{"compound": "CuIn2Mg8", "space_group": "No. 71", "method": "r²SCAN", "D(E_F) [per eV per atom]": 0.33}
{"compound": "Pd4SnY", "space_group": "No. 55", "method": "r²SCAN", "D(E_F) [per eV per atom]": 0.47}
{"compound": "Ge2HfRh", "space_group": "No. 55", "method": "r²SCAN", "D(E_F) [per eV per atom]": 0.53}
{"compound": "Ti4V3Ni5", "space_group": "Amm2", "method": "r²SCAN", "D(E_F) [per eV per atom]": 0.99}
{"compound": "ScNiCuIn", "space_group": "F-43m", "method": "r²SCAN", "D(E_F) [per eV per atom]": 0.57}
{"compound": "In2SnBi2", "space_group": "C2/m", "method": "r²SCAN+rVV10", "D(E_F) [per eV per atom]": 0.42}
{"compound": "Ag2GeHgSe3Te", "space_group": "No. 8", "method": "r²SCAN+rVV10", "D(E_F) [per eV per atom]": 0.005}
{"compound": "C5Ca2Ni3Sr2", "space_group": "No. 12", "method": "r²SCAN", "D(E_F) [per eV per atom]": 0.21}
{"compound": "Nb2Mn3Fe", "space_group": "C2", "method": "r²SCAN", "D(E_F) [per eV per atom]": 0.85}
{"compound": "O6Sc5", "space_group": "No. 12", "method": "r²SCAN", "D(E_F) [per eV per atom]": 0.36}
{"compound": "Rh5IrPd2", "space_group": "I4/mmm", "method": "r²SCAN", "D(E_F) [per eV per atom]": 1.28}
{"compound": "HfNScZr2", "space_group": "No. 123", "method": "r²SCAN", "D(E_F) [per eV per atom]": 0.86}
{"compound": "La3CSe2", "space_group": "C2/c", "method": "r²SCAN+rVV10", "D(E_F) [per eV per atom]": 0.34}
{"compound": "InTe4Y5", "space_group": "No. 87", "method": "r²SCAN+rVV10", "D(E_F) [per eV per atom]": 0.37}
{"compound": "Ge2La4Sb", "space_group": "No. 122", "method": "r²SCAN", "D(E_F) [per eV per atom]": 0.84}
{"compound": "ThAl2", "space_group": "Fd-3m", "method": "r²SCAN", "D(E_F) [per eV per atom]": 0.88}
{"compound": "Ca3PdZn3", "space_group": "No. 12", "method": "r²SCAN", "D(E_F) [per eV per atom]": 0.54}
{"compound": "Cu2La3Si4", "space_group": "No. 12", "method": "r²SCAN", "D(E_F) [per eV per atom]": 0.48}
{"compound": "Ba3Fe2GaO9", "space_group": "P-3m1", "method": "r²SCAN+U", "D(E_F) [per eV per atom]": 0.32}
{"compound": "Au2Ho2In", "space_group": "No. 127", "method": "r²SCAN", "D(E_F) [per eV per atom]": 0.58}
{"compound": "Ga2LaNi2", "space_group": "No. 70", "method": "r²SCAN", "D(E_F) [per eV per atom]": 0.70}
{"compound": "MgPd6W", "space_group": "No. 123", "method": "r²SCAN", "D(E_F) [per eV per atom]": 0.31}
{"compound": "Ba2Cu15Zn2", "space_group": "No. 166", "method": "r²SCAN", "D(E_F) [per eV per atom]": 0.34}
{"compound": "Ni3Se4Ta", "space_group": "No. 215", "method": "r²SCAN", "D(E_F) [per eV per atom]": 0.32}
{"compound": "CuPd14Ta", "space_group": "No. 123", "method": "r²SCAN", "D(E_F) [per eV per atom]": 0.82}
{"compound": "Al5MnNiZr", "space_group": "No. 107", "method": "r²SCAN", "D(E_F) [per eV per atom]": 0.57}
{"compound": "CuRh4Zr5", "space_group": "No. 123", "method": "r²SCAN", "D(E_F) [per eV per atom]": 0.86}
{"compound": "AgAlZn14", "space_group": "No. 38", "method": "r²SCAN", "D(E_F) [per eV per atom]": 0.21}
{"compound": "Se4Sn3Sr", "space_group": "No. 65", "method": "r²SCAN+rVV10", "D(E_F) [per eV per atom]": 0.002}
{"compound": "CuGa3Gd", "space_group": "No. 107", "method": "r²SCAN", "D(E_F) [per eV per atom]": 0.26}
{"compound": "Mg4Pd2Y5", "space_group": "No. 55", "method": "r²SCAN", "D(E_F) [per eV per atom]": 0.90}
{"compound": "Ag3In8Y3", "space_group": "No. 71", "method": "r²SCAN", "D(E_F) [per eV per atom]": 0.35}